Compound, Case, Method, Remark, max. recoil energy (target Si atoms) [eV], max. recoil energy (target O atoms) [eV], max. recoil energy (target H atoms) [eV], max. recoil energy (target F atoms) [eV]
α-quartz SiO2(0001) with 9.7 geminal silanols per nm² plus 5.6 HF per nm², "one impact of a neutral 50 eV Ar atom, normal incidence, aimed 0.1 Å from the highest Si atom, on a line passing 0.63 Å from O 3.1 Å above the top and 0.63 Å from H 2.6 Å above the top, slab at 0 K", r²SCAN molecular dynamics, "the total energy wasn't well conserved; one trajectory, not a mean", 2.91, 21.19, 3.04, 7.33